{"compound": "MgHg3Te4", "space_group": "P-43m", "method": "LAK", "remark": "doubtful: it includes the strain energy of another functional's geometry", "mixing energy relative to HgTe and MgTe in the F-43m structure [meV atom⁻¹]": 11.21}
{"compound": "Ru3ZrSi2", "space_group": "P-3m1, no. 164", "method": "DFT-HSE06", "remark": "doubtful: it includes the strain energy of another functional's geometry", "formation energy [eV atom⁻¹]": -0.9}
{"compound": "CdHgZn2Se4", "space_group": "P3m1, no. 156", "method": "PET-OMAD-S (machine-learned potential)", "B0 [GPa]": 55}
{"compound": "Ga4PAsSb2", "space_group": "Pmm2", "method": "DFT (LDA)", "B0 [GPa]": 67}
{"compound": "ScAuSn", "space_group": "P6_3mc, no. 186", "method": "DFT-PBEsol", "formation energy [eV atom⁻¹]": -0.8}
{"compound": "BiAsTe2S", "space_group": "P2/m", "system": "on the lattice of BiSbTe2S", "method": "rVV10", "lowest optical-branch frequency at the BZ center (negative for an imaginary mode) [1/cm]": -67.90}
{"compound": "CNH6F", "space_group": "R3m, no. 160", "system": "+1.5% (0001) biaxial strain", "method": "r²SCAN+D3(BJ)", "remark": "without LO-TO splitting", "highest-frequency Γ mode without LO–TO splitting [1/cm]": 3136}
{"compound": "NaAsS2", "space_group": "R-3m, no. 166", "method": "vdW-DF-cx", "isotropic shear modulus μ (Hill approximation) [GPa]": 32.19, "VRH Young's modulus [GPa]": 79.09, "C11 [GPa]": 105.7, "C12 [GPa]": 23.70, "C13 [GPa]": 27.10}
{"compound": "Ba2CaSiO", "space_group": "C2/m", "method": "DFT-PBEsol", "isotropic shear modulus μ (Hill approximation) [GPa]": 25.86, "VRH Young's modulus [GPa]": 64.90, "highest Gamma-point phonon wavenumber of the calculated cell [1/cm]": 326.4, "mixing energy relative to Ca3SiO and Ba3SiO in the Imma structure [meV atom⁻¹]": 61.56, "VRH Poisson's ratio": 0.255, "longitudinal wave speed cL in a polycrystal [km/s]": 4.192}
{"compound": "ordered In0.25Al0.75P", "space_group": "I-42m, no. 121", "method": "DFT-HSE06", "calculated energy band gap [eV]": 2.4}
{"compound": "hexagonal diamond elemental silicon", "system": "-1.5% (10-10) biaxial strain", "method": "DFT-r2SCAN", "strain-induced change in total energy [meV atom⁻¹]": 6.653, "average of the two in-plane principal stresses (tension taken as positive) [GPa]": -3.610}
{"compound": "MnGaSi", "space_group": "I4/mmm, no. 139", "system": "-1% (001) biaxial strain", "method": "DFT-PBEsol", "calculated energy band gap [eV]": 0.0}
{"compound": "LaSc5O9", "space_group": "Cm", "system": "-1.6% uniaxial strain along [010]", "method": "CAM-B3LYP+SOC", "calculated Eg (direct) [eV]": 8.130}
{"compound": "Ni3AgAu2In6", "space_group": "R-3, no. 148", "system": "+4.5% (0001) biaxial strain", "method": "r²SCAN+SOC", "electronic DOS in a window of about ±0.4 eV centered on the Fermi energy [states/eV per atom]": 0.474, "strain-induced change in total energy [meV atom⁻¹]": 35.14, "average of the two in-plane principal stresses (tension taken as positive) [GPa]": 5.821}
{"compound": "Ga2AlB2N5", "space_group": "R3m, no. 160", "method": "PET-OMAD-S (machine-learned potential)", "remark": "without LO-TO splitting", "highest-frequency Γ mode without LO–TO splitting [1/cm]": 1148}
{"compound": "SnGe4Se6", "space_group": "C2/m, no. 12", "method": "DFT-r2SCAN", "mean separation ⟨d⟩ between tin and its 6 closest neighbors [Å]": 2.768, "mean separation ⟨d⟩ between germanium and its 6 closest neighbors [Å]": 2.828}